optB88-vdW//rev-vdW-DF2 run on formation of (CH3)3CNH* and H* from (CH3)3CNH2* on the Mo(110) slab with EtCp preadsorbed at a surface density of 2.3 nm⁻², 1.75 nm² cell (remark: the same calculation in rev-vdW-DF2 missed its lab check on clean surfaces' barriers; the clean surface's cell may differ in width) finished: ΔE_a,app (covered − clean), with gas-phase reference states = 0.51 eV
r²SCAN+rVV10//rev-vdW-DF2 run on reaction Zn(C2H5)2* → Zn(C2H5)* + C2H5* on Ru(0001) precovered with 3.1 Me-amd per nm², 1.59 nm² cell, Me-amd: N,N'-dimethylacetamidinate (remark: the same calculation in rev-vdW-DF2 missed its lab check on clean surfaces' barriers; the clean surface's cell may differ in width; the clean surface's value is doubtful; the top lies below the separated reactants or products) finished: ΔE_a,app (covered − clean), with gas-phase reference states = 0.43 eV
r²SCAN+rVV10//rev-vdW-DF2 run on the reaction Rh(acac)(CO)2* → Rh(CO)2* + acac* on Rh(111) precovered with 11.4 Al per nm², 1.57 nm² cell, acac: acetylacetonate (remark: the same calculation in rev-vdW-DF2 missed its lab check on clean surfaces' barriers; the layer has a lower arrangement that the search missed; the barrier may be far too high, as the path may not begin at the reactant's lowest pose; the surface itself rearranges; the layer rearranges into a higher form than its reference, and a lower one may exist; the search may have missed a lower arrangement of the layer; the slab's lower magnetic state isn't used; it binds differently on the clean surface) finished: ΔE_a,app (covered − clean), with gas-phase reference states = -1.17 eV
optB88-vdW//rev-vdW-DF2 run on reaction IrCp(CO)2* → Ir(cyclo[CCHCHCHCH])(CO)2* + H* on Ir(111) precovered with 5.6 NH per nm², 1.61 nm² cell (remark: the same calculation in rev-vdW-DF2 missed its lab check on clean surfaces' barriers; the layer has a lower arrangement that the search missed; counts from the reactant's rearranged layer; the top may be too high, as its layer is in a higher form than the reactant's; the search may have missed a lower arrangement of the layer; it binds differently on the clean surface) finished: ΔE_a,app (covered − clean), with gas-phase reference states = 1.66 eV